Calculated properties

crystal	symmetry	system	theory	result
RuO2	P42/mnm	(100) surface, 11.2 Å film	DFT (r2SCAN)	surface energy 1.75 J/m2
scandium zirconium selenide Sc<sub>6</sub>ZrSe<sub>8</sub>	I4/mmm	-	hybrid DFT (HSE06)	density of states within about 0.4 eV of the Fermi level 0.457 states/eV per atom